Computed values

- Bi5Sb7, (010) film, about 13 Å thick ({11-20} on the underlying hexagonal axes), with P for the outermost Sb: BEEF-vdW ionization energy 4.8 eV
- TiV2Mo (Fm-3m), (110) surface, 4.3 Å film: HSEsol (remark: doubtful: it includes the strain energy of another functional's geometry) E_surf 2.5 J m⁻²
- LaInAl (Pnma): r2SCAN+SOC density of states within about 0.4 eV of the Fermi energy 0.639 states/eV per atom
- MnFe7Pt3Ni3 (P4mm): BLYP density of states within about 0.4 eV of the Fermi energy 0.997 states/eV per atom, spin polarization near the Fermi level -30.49 %, maximum atom-resolved spin moment 2.787 μB
- perovskite Ti3AlC, Zn replacing Ti, 1 of 24 replaced: r2SCAN meta-GGA a 4.163 Å, average distance from the dopant site to its 2 nearest neighbors 2.019 Å, lattice volume change on a per-atom basis -0.299 %
- In2GaPSb2 (I-4m2): DFT (PBEsol) modulus of rigidity (Hill average) 26.20 GPa, VRH Young's modulus 67.30 GPa, elastic constant C11 91.36 GPa, elastic constant C12 24.98 GPa, elastic constant C13 39.84 GPa, elastic constant C33 76.07 GPa
- titanium palladium silicide TiPdSi (P-62m, no. 189), (10-10) surface plane, 14.7 Å thin film: r2SCAN meta-GGA work function φ 4.4 eV
- Ir5Pt intermetallic (P4/mmm, no. 123), (110) surface plane, 5.8 Å thin film: N12 work function φ 5.1 eV
- lanthanum scandium oxide La3ScO6 (Amm2, no. 38), neutral Sc-on-La antisite defect (site 2 of 2), 30-atom supercell, elemental reference states: AM05 (remark: doubtful: it includes the strain energy of another functional's geometry) formation enthalpy 0.8 eV
- Ag2CdGeTeS3 (P1, no. 1): DFT (PBEsol) V/N 24 Å3/atom
- MoNiAl10 intermetallic (R-3, no. 148), Mn replacing Ni, 1 of 4 replaced: vdW-DF (remark: doubtful: it includes the strain energy of another functional's geometry) substitutional energy -0.4 eV
- TiRh2 intermetallic, (010) film, thickness ~12 Å, Ta replacing the outermost Ti atoms: HSE06 hybrid DFT density of states within about 0.2 eV of the Fermi energy 0.324 states/eV per atom
- Fe3Ni intermetallic (Immm, no. 71): DFT (PBEsol) V/N 11 Å3/atom
- ordered Sr0.5Ca0.5SO4 (P-3m1, no. 164), Cl replacing O (1-fold site), 1 of 24 replaced: r2SCAN+D3(BJ)-ATM net μ_spin per cell 1 μB, maximum atom-resolved spin moment 0.262 μB
- wolframite-type InVO4 (P2/c, no. 13), Sc replacing vanadium, 1 of 4 replaced: r2SCAN+D3(BJ) net μ_spin per cell 2 μB, maximum atom-resolved spin moment 0.574 μB
- LiCrGe2O6(001) (C2/c, no. 15), 10.2 Å thin film: r2SCAN+rVV10 ionization energy 6.2 eV